Computed values

Q: What does r2SCAN give for an O atom (bonded to 1 In, 1 Ga and 2 Zn; 3.52 Å from the defect) at an O vacancy (charge 0; the missing O was bonded to 1 Ga and 2 Zn; nearest metals Ga at 1.6 Å, Zn at 1.7 Å, Zn at 2.1 Å, Zn at 2.9 Å and Ga at 3.0 Å) in low-density non-crystalline InGaZnO4 (mass density 5.24 g/cm³) (remark: such values missed their lab check; a learned potential made the glass; includes a lasting rearrangement of the glass)?
A: The ¹⁷O quadrupolar coupling constant C_Q is 1.33 MHz and the η (EFG) is 0.74.